DFT results

At the r²SCAN+U level, tetragonal V₇RhBa₂₄O₄₀ [I-4m2] shows a density of 5.78 g/cm³.
According to r²SCAN, Mg16Sn16(CN2)N30 [P1] (no spin) has a density of 5.00 g/cm³, a cohesive energy of 4.11 eV/atom and a states at Fermi level of 0.029 per eV per atom.
According to r²SCAN, hexagonal Ba₈AgZn₇C₈O₂₄F₁₆ [P-6] has a density of 5.04 g/cm³, an energy above competing phases of 9 meV/atom and a cohesive energy of 5.21 eV/atom.
According to r²SCAN, monoclinic Ti₃₂C₂₄N₈Cl [Cm] (no spin) has a density of 4.99 g/cm³, a cohesive energy of 6.89 eV/atom and a states at Fermi level of 0.25 per eV per atom.